Calculated properties

Compound & Space group & Functional & Remark & Formation energy per atom [eV/atom] \\
\hline
V3SSe5 & Cm, #8 & PET-OMat-S (machine-learned potential) & doubtful: it includes the strain energy of another functional's geometry & -0.7 \\